Q: What does r2SCAN give for the calcium magnesium ruthenium oxide Ca2MgRuO6 (C2/m)?
A: The mean spins with what they induce (Ru) is 1.98 μB.

Q: What does r2SCAN give for ScMnFeC2 (I-4m2)?
A: The mean spins with what they induce (Mn) is 1.86 μB and the mean spins with what they induce (Fe) is 0.81 μB.

Task: estimate the r2SCAN result for the Sc-V-Cu-Zn compound ScVCu4Zn2 (P4/mmm).
Answer: mean spins with what they induce (V) 1.19 μB

Q: What does r2SCAN give for TiRhPdSn (I-4m2)?
A: The mean spins with what they induce (Ti) is 0.90 μB.

Q: What does r2SCAN give for BaGd2PdO5 (P4/mbm)?
A: The mean spins with what they induce (Gd) is 7 μB.

Q: What does r2SCAN give for Ba1 O6 Pt1 Sb1 (P312)?
A: The mean spins with what they induce (Pt) is 1 μB.

Q: What does r2SCAN give for the barium iridium oxide Ba3Ir2O9 (R-3c)?
A: The mean spins with what they induce (Ir) is 2.68 μB.

Task: estimate the r²SCAN+U+rVV10 result for the rubidium sodium manganese chloride RbNaMnCl4 (P2_1/m).
Answer: mean spins with what they induce (Mn) 5 μB

Task: estimate the r2SCAN result for the Sc-V-Rh-Ga compound ScVRh4Ga2 (P4/mmm).
Answer: mean spins with what they induce (V) 1.79 μB

Q: What does r2SCAN give for Rb2CoS2 (Ibam)?
A: The mean spins with what they induce (Co) is 2.79 μB.

Task: estimate the r2SCAN result for the Zr-Mn-In compound Zr3Mn2In (P4/mmm).
Answer: mean spins with what they induce (Mn) 2.68 μB

Task: estimate the r²SCAN+U result for the europium vanadium oxide Eu2VO4 (C2/m).
Answer: mean spins with what they induce (Eu) 6.8 μB and mean spins with what they induce (V) 1.38 μB

Q: What does r²SCAN+U give for the Eu-Zn compound EuZn2 (Imma)?
A: The mean spins with what they induce (Eu) is 7.37 μB.

Task: estimate the r2SCAN result for the titanium chromium silicide TiCrSi (P4/nmm) (remark: With all its spins parallel, the crystal lies 179 meV per spin above this order in r2SCAN, which is far less than in the model. So its spins don't follow the model, and none of these values can be relied on).
Answer: mean spins with what they induce (Cr) 2.46 μB

Task: estimate the r²SCAN+U result for the strontium titanium vanadium oxide Sr2TiVO6 (C2/m).
Answer: mean spins with what they induce (V) 1 μB

Task: estimate the r²SCAN+U result for B3 Fe2 Li3 Mn1 O9 (P1).
Answer: mean spins with what they induce (Mn) 5 μB

Q: What does r²SCAN+U give for Cr(SeO3)F (P-1)?
A: The mean spins with what they induce (Cr) is 3 μB.

Task: estimate the r²SCAN+U result for RbCu2(SO4)2(OH)·H2O (Cm).
Answer: mean spins with what they induce (Cu) 1 μB

Q: What does r²SCAN+U give for the magnesium nickel tantalum oxide Mg2NiTa2O8 (C2/c)?
A: The mean spins with what they induce (Ni) is 2 μB.

Q: What does r²SCAN+U give for the copper iron gallium oxide Cu2FeGaO4 (P-3m1)?
A: The mean spins with what they induce (Fe) is 5 μB.

Task: estimate the r²SCAN+U result for TiTaO4 (Pc).
Answer: mean spins with what they induce (Ti) 1 μB

Q: What does r²SCAN+U+rVV10 give for the rubidium lithium manganese bromide RbLiMnBr4 (P2_1/m)?
A: The mean spins with what they induce (Mn) is 5 μB.

Task: estimate the r2SCAN result for the lanthanum cobalt germanide LaCo4Ge2 (P4_2/mnm).
Answer: mean spins with what they induce (Co) 1.49 μB

Q: What does r²SCAN+U give for RbMo(SO4)2 (P-3)?
A: The mean spins with what they induce (Mo) is 3 μB.